r2SCAN+rVV10 run on α-cristobalite SiO₂(101) surface with a single-silanol density of 4.9 nm⁻², reaction O-TaCl4* + NH3 → O-TaCl3(NH2)* + HCl (co-reactant's ligand exchange; following O-H* + TaCl5 → O-TaCl4* + HCl; the grafted Ta is bonded to one O and one OH of the surface), 1.63 nm² surface cell finished: lower bound on the transition state's imaginary frequency = 36 cm-1